{"compound": "GaP", "space_group": "F-43m, no. 216", "system": "P primary knock-on atom (PKA), primary knock-on atom with 4 bonds to Ga, initial kinetic energy 20.6 eV, directed along [-0.08 -1 -0.75], 33° from head-on with a bonded neighbor, aimed 0.6 Å wide of the P atom 3.8 Å ahead, one 144-atom simulation at 0 K", "method": "r2SCAN molecular dynamics", "elapsed time t at peak PE [fs]": 154.2, "displacement of the primary knock-on atom from its lattice site at maximum potential energy [angstrom]": 5.46, "d_min(Ga–Ga) reached in the cell [angstrom]": 2.42, "minimum Ga–P distance reached in the cell [angstrom]": 1.67, "d_min(P–P) reached in the cell [angstrom]": 1.90}